DFT results

According to SevenNet-0 (machine-learned potential), the ordered In₀.₅Ga₀.₅Sb₀.₅As₀.₅ (112̄0) surface (space group R3m, #160) (thickness t = 6.5 Å) has a surface energy of 0.39 J/m².